Computed values

- α-Al2O3 (R-3c), Ga on Al's site next to a vacancy of O, net spin 1 μB at charge +1 and 0 μB at charge 0: HISS (remark: one charge is never the lowest (negative U)) generalised configuration coordinate offset ΔQ between the +1 and 0 charge states 4.21 amu^½ Å, peak atomic displacement for the +1/0 charge-state pair 0.48 Å
- amorphous In-Zn-O with In:Zn = 2:1, O atom (neighbours In at 2.18 Å (which has 6 O), In at 2.18 Å (5 O), In at 2.19 Å (6 O), In at 2.30 Å (6 O)), quenched, defect-free, sample ID 1, 1 eV broadening applied, energy calibrant: measured ZnO peak: r²SCAN with half a core hole (remark: not checked against measurements; a learned potential made the glass) O K-edge XANES peak height (absolute cross section, peak 1 of 3) 1.63 Mb, σ_peak (O K-edge, 2nd of 3 peaks) 0.81 Mb, O K-edge absorption cross section at the 3rd of 3 peaks 0.47 Mb
- BiSbTe3 (P2/m), point defect Zn_Sb, atomically ordered alloy: DD-RSH-CAM shortest Zn–Te bond length, q = -1 2.65 Å, off-center distance of the Zn dopant, charge state -1 1.11 Å
- gas-phase ligand exchange CrO2Cl2 + Al(N(CH3)2)3 → CrO2(N(CH3)2)Cl + Al(N(CH3)2)2Cl: PBE0-D3(BJ)//ωB97X-D3(BJ) (remark: not checked against measurements; part of the path wasn't followed, so the barrier may be higher) singlet TS enthalpy relative to isolated reactants (T = 298 K) -32.1 kJ mol⁻¹
- amorphous InGaZnO4 with 6.9 OH per nm², reaction OH* + MeOH → OMe* + H2O (surface group's replacement), 1.16 nm² cell: transition-state theory on r²SCAN+rVV10 (remark: not checked against measurements; one patch of a glass that a learned potential made; the barrier may be largely the molecule's release from another site; the products lie above the transition state) log_10 k(400 °C) for barrier crossing by the adsorbed reactant (k in s⁻¹) 7.2
- monoclinic zirconia (P21/c), (Sc_Zr + Al_Zr) complex, charge -1, spin 1/2, about C1 symmetry, nucleus: Zr with 7 O at 2.05 to 2.30 Å, 4.76 Å from the atom with the most spin: PBEsol on HSE06 geometries (remark: this charge is never the stable one; the isotropic part is numerically unsure by about 3 MHz; the isotropic part lacks core polarization) isotropic hyperfine parameter a for zirconium-91 0.94 MHz
- diffusion of the pair of substitutional Cl and a vacancy on Si sites in bulk NiSi2: DFT-PBEsol (remark: the same calculation in r2SCAN missed its lab check) diffusion barrier 1.60 eV
- 4H-SiC:Tl (P63mc, 1.56% of Si sites, [Tl] = 7.6×10²⁰ cm⁻³), neutral-dopant supercell, h-site adjacent to 4 C atoms, cell held at the pristine r2SCAN lattice, point symmetry 3m at the site: DFT (r2SCAN) (remark: not checked against measurements; another form is close in energy, and other methods may prefer it) mean Δa/a0 (free cell) 0.309 %, stress-free strain along c 0.374 %, lattice strain perpendicular to the c axis upon cell relaxation 0.276 %, ratio of linear lattice strain to dopant concentration, ε/N 4.08 Å3, theoretical ΔEg from dopant-induced strain only -0.004 eV
- reaction Co(iPr-dad)2* → Co(CH3CH(CH3)NCHCNCH(CH3)CH3)(iPr-dad)* + H* on Si-terminated CoSi2(111) precovered with 0.7 iPr-dad per nm², 1.49 nm² cell, iPr-dad: 1,4-diisopropyl-1,4-diazabutadiene: harmonic transition-state theory on RPBE//rev-vdW-DF2 (remark: any barrier to entering the layer is left out; may be too fast, as any rise to the separated fragments isn't counted) log₁₀ of the reaction probability per gas-surface collision at 300 °C, without blocking by the layer -29.6
- OH/H-terminated AlN(10-10) (one OH on each surface Al, one H on each surface N), band of the Al-O stretch of OH bonded to Al (mixed with the bend of OH bonded to Al; 3 modes per cell) at the reacting site before the step O-H* + Hf(NMe2)4 → O-Hf(NMe2)3* + HNMe2, 0.9 nm² surface cell: rev-vdW-DF2 (remark: not checked against measurements) out-of-plane IR intensity per cell 160 km/mol
- amorphous In-Ga-Zn oxide (In:Ga:Zn = 3:1:1), O atom (bonded to 3 In; 3.99 Å from the defect) at interstitial H (charge -1; as a hydroxyl; nearest metals Zn at 2.6 Å, In at 2.9 Å, In at 2.9 Å, Ga at 3.0 Å and In at 3.1 Å): LAK on r²SCAN geometries (remark: such values missed their lab check; a learned potential made the glass; it may ionize in a larger cell; metals trap two of the electrons, and in HSE06 such forms are almost never as stable as charge +1) ¹⁷O QCC (C_Q) 3.49 MHz
- CH3CH2OH(a) → CH3CH2O(a) + H(a) on the Ru(0001) surface with a preadsorbed fluorine density of 11.8 atoms/nm², supercell area of 1.02 nm²: r²SCAN+rVV10//rev-vdW-DF2 (remark: not checked against measurements) energy change of the surface reaction, each species adsorbed on its own 0.94 eV
- vanadium nitride (P-6m2), vacancy-mediated migration of Ti, on the V sublattice, in a pair with one V vacancy: DFT (r2SCAN) (remark: not checked against measurements) impurity–vacancy binding energy (positive if attractive) 0.38 eV
- CH3OH* dissociation to CH3O* and H* on the Ir(111) surface with 1.9 preadsorbed EtCp ligands per nm², supercell area of 1.61 nm²: rev-vdW-DF2 (remark: this method missed its lab check on clean surfaces' barriers; any barrier to entering the layer is left out) transition-state energy relative to the gas-phase reactant 0.06 eV
- wurtzite ZnO with Ca on 8.33% of the cation sites, (0001) film at +1% biaxial strain, one quasi-random Zn44Ca4O48 cell, uniform polarization reversal through the layered hexagonal structure: DFT (r2SCAN) (remark: not checked against measurements) transition-state energy for polarization switching, relative to the initial polar state 172.9 meV per formula unit, energy difference between the reversed and initial states at fixed dopant positions 0.0 meV per formula unit, c-axis spontaneous polarization, half the polarization change on switching 75.7 μC cm⁻²
- hafnium (P63/mmc), C hopping between interstitial positions, fast-diffusion direction, almost isotropic: RPBE + harmonic transition-state theory on rescaled r²SCAN geometries and vibrations (remark: the same calculation in r2SCAN missed its lab check on diffusivities) log₁₀ D (D in m²/s) at 100 °C -42.5, log₁₀ D (D in m²/s) at 400 °C -26.0, log₁₀ D (D in m²/s) at 800 °C -18.4, activation energy for diffusion from the Arrhenius slope at 400 °C 2.74 eV, base-10 logarithm of the Arrhenius prefactor for diffusion in m²/s at 400 °C -5.5
- interstitial H in amorphous In-Ga-Sn oxide (In:Ga:Sn = 4:1:1), 155-atom sample no. 4, Fermi level at the conduction band minimum, against ½H2: hybrid DFT (HSE06) (remark: a learned potential made the glass; the activation energy is too high, to judge by measurements on In-Ga-Zn oxides) ΔEf(min) + ΔEm(long-range) for charge state +1 -0.03 eV
- the aqueous cleavage of the In-O bond of InF2(H2O)-OIn(OH)2(H2O) (a cluster model of In2O3) by HF2⁻, 3 further explicit waters, etchant at 1 mol/L, a path on which the metal first binds the new group: ωB97M-V/SMD//B3LYP-D4 (remark: this method missed its lab check; includes the metal's uptake of water; the metal may hold too few waters; forms with a further bridge, which can be much lower, were left out) third-intermediate electronic energy relative to separated reactants, before bond cleavage with a new non-water group on the metal centre -149.5 kJ mol⁻¹, E_elec rel. to isolated reactants (TS4, In-O breaking) -134.8 kJ mol⁻¹
- α-cristobalite SiO2(101) slab bearing 4.9 single silanols (≡Si-OH) per square nanometer of surface, band of the symmetric C-H stretch of CH3 bonded to N (6 modes per cell) at the reacting site after the step B-O-H* + Hf(NMe2)4 → B-O-Hf(NMe2)3* + HNMe2 (earlier: BCl3 binds at O-H and loses Cl as HCl, then H2O replaces the grafted group's Cl with OH, releasing HCl (twice)), 1.6 nm² surface cell: r²SCAN+rVV10 (remark: the product may have lower forms) avg. bond length (stretching bonds) 1.101 Å, Cartesian force constant of the bonded pair projected onto the bond axis 27.4 eV/Å²
- IrF6 on IrSi(011) (axes b < a < c), Si termination, precovered with 19.1 Ir per nm², supercell area of 1.57 nm²: optB88-vdW//rev-vdW-DF2 (remark: the same calculation in rev-vdW-DF2 missed its lab check on clean surfaces; it may split as it lands; it binds differently on the clean surface) coverage-induced change in adsorption energy from the clean surface (positive if weaker) 2.02 eV
- Nb on Mo's site beside Cl on S's site in free-standing monolayer 2H-MoS2: hybrid DFT (HSE06) (remark: not checked against measurements) formation energy when neutral (from bcc Nb, Cl2 gas, bcc Mo and α-S) -0.90 eV
- a 6-layer stack of WSe2 in AbA BcB CaC BcB CaC BcB stacking, sites lettered from the bottom, anions in capitals: optB86b-vdW (remark: not checked against measurements) valence band edge Ev relative to the vacuum above the top surface -5.015 eV, E_CBM − E_vac (top side) -3.954 eV
- sphalerite-type AlN with In and Gd occupying 8.33% and 8.33% of the cation sublattice, respectively, fully relaxed Al40In4Gd4N48 supercell, one special quasi-random structure: r²SCAN+rVV10 volume per cation 22.66 Å3
- a-InGaZnO (In:Ga:Zn = 1:4:1), Ga atom (bonded to 5 O; to 4 O without the defect; 3.46 Å from the defect) at an O vacancy (charge +2; the missing O was bonded to 1 In and 2 Ga; nearest metals In at 1.8 Å, Ga at 2.2 Å, Ga at 2.5 Å, In at 3.2 Å and Ga at 3.5 Å): LAK on r²SCAN geometries (remark: such values missed their lab check; a learned potential made the glass; includes a lasting rearrangement of the glass) C_Q(⁷¹Ga) 22.2 MHz
- N impurity at the Σ7 (321)[-111] symmetric tilt grain boundary of face-centered cubic Cu, one solute per 0.96 nm² of boundary area: DFT-PBEsol (remark: only its sign in r2SCAN was checked against measurements) change in Griffith work of interfacial separation per solute atom (Rice-Wang, negative if embrittling), solute kept at the site where cleavage finds it -0.45 eV
- a-InGaZnO (In:Ga:Zn = 2:3:1), O atom (bonded to 1 In and 2 Ga; 2.72 Å from the defect) at an O vacancy holding two H (charge 0; as two H on metals; the missing O was bonded to 2 In and 2 Ga; nearest metals Ga at 2.2 Å, In at 2.3 Å, In at 2.4 Å, Ga at 2.5 Å and In at 3.4 Å): DFT (r2SCAN) (remark: not checked against measurements; a learned potential made the glass; with the core hole its sign may differ) O 1s XPS binding energy shift (initial-state approximation) referenced to the mean of all O sites in the defect-free film 0.01 eV, initial-state oxygen 1s core-electron binding energy minus that of the same atom without the defect 0.11 eV
- clean InAs(110), reaction Sb(CH3)3(g) → Sb(CH3)2* + CH3* (dissociative adsorption; Sb(CH3)2 goes to the As atom and CH3 to the In atom) at two bonded surface atoms (bare In and bare As), 1.57 nm² cell: r²SCAN+rVV10 (remark: this method missed its lab check on barriers; a higher saddle may lie on the way) barrier height referenced to the adsorbed state 1.97 eV, transition-state energy relative to the separated reactants 0.94 eV, reverse barrier 1.98 eV
- zinc-blende Si0.5Ge0.5, point defect Fe_Si, an ordered alloy, charge 0, spin 2, about C3v symmetry, nucleus: Fe with 4 Ge at 2.42 to 2.47 Å, part of the defect and with the most spin: r²SCAN on HSE06 geometries (remark: a mean over unlike nuclei or directions) ∫(ρ↑ − ρ↓) dV over the atom's Voronoi cell 3.534 electrons
- additional Br atom in a-MoN, strongest binding site per cell, averaged across cells: DFT (r2SCAN) (remark: a most stable site has a host atom moved to another place, and a lower one may have been missed; a learned potential made the glass) d_min(Br–host) 2.54 Å, number of nearest neighbors of Br 6.3
- sphalerite zinc telluride, (H_i + P_Te) complex, charge 0, C3v symmetry, local vibrational mode: the 7th highest of 7 found about its light atoms, mostly of atoms other than the defect's H and P, in a phonon gap: DFT (r2SCAN) (remark: the defect has a further local mode, which wasn't calculated) squared amplitude of the normalized mass-weighted eigenvector on a Zn atom 2.35 Å from the defect P, largest of 3 such values 0.16, 2nd largest fractional contribution to the mode kinetic energy among the 3 Zn neighbours 2.35 Å away from the P of the defect 0.14, kinetic energy fraction of the mode localised on the 3rd largest contributor of the 3 Zn neighbours at 2.35 Å from the defect P 0.12, modal KE fraction (nearby Te, maximum of 4 values) 0.07, fraction of the mode's kinetic energy on a nearby Te atom (2nd largest contribution among 4 such atoms) 0.04, squared amplitude of the normalized mass-weighted eigenvector on a nearby Te atom (3rd largest value among 4 such atoms) 0.04
- a-InGaZnO (In:Ga:Zn = 1:3:6), O atom (bonded to 3 Ga; 3.15 Å from the defect) at an O vacancy (charge 0; the missing O was bonded to 1 Ga and 3 Zn; nearest metals Ga at 1.6 Å, Zn at 1.6 Å, Zn at 2.1 Å, Zn at 2.4 Å and Ga at 3.4 Å): HSE06 on r²SCAN geometries (remark: such values missed their lab check; a learned potential made the glass) ¹⁷O QCC (C_Q) 4.61 MHz
- the gas-phase protolysis MoF5 + N2H4 → Mo(NH2NH)F4 + HF: ωB97X-D3(BJ) r_Mo–N (new bond in product 1) 1.98 Å, Mo-N Mayer BO (bond formed, product 1) 1.61, Hirshfeld charge q(Mo) in the first product 0.93 e, length of the new hydrogen–fluorine bond in the second reaction product 0.93 Å, Mayer's bond order for the new hydrogen-fluorine bond in the second-listed product 0.97